Simulation summary

formula, space group, case, method, remark, calculated band gap [eV], lab value
monoclinic K2SrCd2S4, No. 12, on the lattice of K2SrZn2S4, HSE06, -, 2.76, -
BaMgSF2, P4mm, -, MS2, -, 3.66, -
monoclinic ordered Ba0.5Sr0.5In2O4, No. 6, -, HISS+SOC, -, 4.62, -
tetragonal TaAuPtNi, No. 119, -, HSE06, -, 0.00, -
GeS2, P41212, -, OFR2, -, 1.81, GeS2 (phase not stated): band gap = 3.4 eV
tetragonal Hf2Ta2C3, No. 139, -, BEEF-vdW, -, 0.00, -
B2 MnZn, -, on the lattice of MnAl, optB88-vdW+SOC, -, 0.00, -
tetragonal CoNi3, No. 139, -, optB86b-vdW, -, 0.00, -
PbTe3, P4/mmm, on the lattice of SnTe3, PBEsol, -, 0.00, -
orthorhombic Al2In2NPAs2, No. 38, -, r2SCAN, -, 0.00, -
orthorhombic CsCuSe, No. 63, -1.2% uniaxial strain along [100], optPBE-vdW, -, 1.67, -
trigonal Ga2AlAs3, No. 164, on the lattice of In2AlAs3, rSCAN, -, 0.00, -
tetragonal AgInTe2, No. 115, -, ωB97X, "doubtful: the run may have ended in a false, metastable or unconverged electronic or spin state", 4.33, "AgInTe2 (chalcopyrite, I-42d): band gap = 0.95 eV (thermal gap at 0 K)"
rhombohedral Au3In2Sn, No. 155, -, TM, doubtful: it relaxed to a cell whose proportions differ from the given one's by over 8%, 0.00, -
monoclinic ZrSe2I2, No. 12, -1% biaxial strain in the (001) plane, evGW@r²SCAN, -, 2.55, -
orthorhombic Sr2PtO4, No. 65, -, HSE06, -, 2.59, -